Calculated properties

When HgCd5O6 (C2/m) is calculated with HSE06+D3(BJ) (remark: doubtful: it includes the strain energy of another functional's geometry), the enthalpy of mixing ΔH_mix from the C2/c end members HgO and CdO is 26.36 meV per atom.